DFT results

Compound & Symmetry & Method & Remark & Energy of mixing ΔE_mix (reference states: PtNiS4 and PtPdS4, both in space group C2/m) [meV per atom] \\
\hline
Pt2NiPdS8 & P-1 & LDA & doubtful: it relaxed to a cell whose proportions differ from the given one's by over 8% & 1.568 \\